formula  symmetry  system  functional  result
Ag2CoAl  P3m1  -  PET-OMat-S (machine-learned potential)  lowest zone-center optical phonon frequency (negative if imaginary) 54.32 cm⁻¹
tetragonal WSi2  I4/mmm  -3% [100] uniaxial strain  LAK  mean density of states in a window of roughly ±0.2 eV centred on E_F 0.077 states/eV per atom; strain-induced change in total energy 16.33 meV/atom; uniaxial stress (tension positive) -13.18 GPa